Calculated properties

| crystal | symmetry | case | theory | result |
|---|---|---|---|---|
| Pb4S2SeTe | R3m | ordering with R3m symmetry, 10% of pairs unlike | SevenNet-0 (machine-learned potential) | bulk modulus B_0 44 GPa |
| HfZr7C4O | R3m | - | MS-PBEl | D(E) averaged from about 0.4 eV below to about 0.4 eV above E_F 0.400 states/eV per atom |
| Hf2Fe2Zn | Immm | - | SevenNet-l3i5 (machine-learned potential) | cell volume per atom 16 Å³ per atom |
| BiGaCl6 | R-3 | - | GGA-PBEsol | isotropic shear modulus μ (Hill approximation) 17.42 GPa; isotropic Young's modulus in the Voigt–Reuss–Hill (VRH) scheme 43.06 GPa; C11 46.08 GPa; C12 8.92 GPa; C13 21.08 GPa |